Simulation summary

compound, theory, remark, result
the gas-phase dissociation Ru(CO)4(NMe3) → Ru(CO)3(NMe3) + CO, PBE0-D3(BJ)//ωB97X-D3(BJ), not checked against measurements, bond dissociation energy D_0 1.27 eV
individual Cu ad-atom on Cu(100) whose topmost layer has one in four atoms replaced by Ni, transition-state theory on RPBE with r2SCAN+rVV10's prefactor, "not checked against measurements; the added element's arrangement is assumed; the prefactor is assumed, and may be tenfold off", "k_ex per path, adatom ↔ surface atom (T = 25 °C) 0.95 s⁻¹; k_ex per path, adatom ↔ surface atom (T = 100 °C) 320 s⁻¹; k_ex per path, adatom ↔ surface atom (T = 250 °C) 250000 s⁻¹; k_ex per path, adatom ↔ surface atom (T = 400 °C) 9.9e+06 s⁻¹"